With r2SCAN meta-GGA, we obtain for a Zn atom (bonded to 4 O; 2.49 Å from the defect) at interstitial H (charge -1; as H on metal; nearest metals Zn at 1.8 Å, In at 1.9 Å, Zn at 2.5 Å, Ga at 2.8 Å and In at 3.1 Å) in a-InGaZnO$_4$ at a low density of 5.53 g/cm³ (remark: not checked against measurements; a learned potential made the glass; usually not the lowest form at this charge; without the cell's charged background, about 0.2 eV higher per unit of positive charge; with the core hole its sign may differ) an initial-state Zn 1s binding energy relative to the average for zinc in the defect-free film of -0.73 eV and a Zn 1s binding energy shift in the initial-state approximation, relative to the same atom without the defect of -0.10 eV.